We ran r2SCAN+D4 on As₂Se (space group P3̄m1, No. 164) and found that its elastic shear modulus is 23 GPa and its Young modulus is 58 GPa.
When Ag₁₆Cu₈PdP₇Se₃₂ (space group P1, No. 1) is calculated with r2SCAN meta-GGA, the elastic shear modulus is 13 GPa and the Young modulus is 35 GPa.
We ran r2SCAN meta-GGA on Hf5Zn3 (space group P4/mmm) and found that its elastic shear modulus is 59 GPa and its Young modulus is 152 GPa.
We ran r2SCAN meta-GGA on Sr₃CdS₄ (space group P4̄3m, No. 215) and found that its elastic shear modulus is 6 GPa and its Young modulus is 16 GPa.
We ran r2SCAN meta-GGA on Ti3FeAs2 (space group Pmc21) and found that its elastic shear modulus is 76 GPa and its Young modulus is 195 GPa.
We ran r2SCAN meta-GGA on Ti₅TaN₆ (space group C2/m, No. 12) and found that its elastic shear modulus is 190 GPa and its Young modulus is 471 GPa.
We ran r2SCAN+U+rVV10 on Cu₂Mg(PO₄)₂ (space group P1, No. 1) and found that its elastic shear modulus is 52 GPa and its Young modulus is 132 GPa.
When Sr3Co2O6 (space group R-3c) is calculated with r2SCAN meta-GGA, the elastic shear modulus is 55 GPa and the Young modulus is 145 GPa.
We ran r2SCAN meta-GGA on NiPd₂Te₂ (space group Ibam, No. 72) and found that its elastic shear modulus is 27 GPa and its Young modulus is 74 GPa.
We ran r2SCAN meta-GGA on SrHg₂Cd₉ (space group I4₁/amd, No. 141) and found that its elastic shear modulus is 22 GPa and its Young modulus is 58 GPa.
When Hf₂N₂S (space group P3̄m1, No. 164) is calculated with r2SCAN+rVV10, the elastic shear modulus is 91 GPa and the Young modulus is 233 GPa.
When LaNiGa (space group P2₁/c, No. 14) is calculated with r2SCAN meta-GGA, the elastic shear modulus is 25 GPa and the Young modulus is 66 GPa.
We ran r2SCAN meta-GGA on SrIr₄Ga₂Ge₄ (space group I4̄2m, No. 121) and found that its elastic shear modulus is 88 GPa and its Young modulus is 221 GPa.
When MnCoAl2 (space group P4/mmm) is calculated with r2SCAN meta-GGA, the elastic shear modulus is 100 GPa and the Young modulus is 235 GPa.
When Er₂CoAl₄Ge₂ (space group I4/mmm, No. 139) is calculated with r2SCAN meta-GGA, the elastic shear modulus is 74 GPa and the Young modulus is 178 GPa.
We ran r2SCAN meta-GGA on FeGa (space group R3̄m, No. 166) and found that its elastic shear modulus is 53 GPa and its Young modulus is 140 GPa.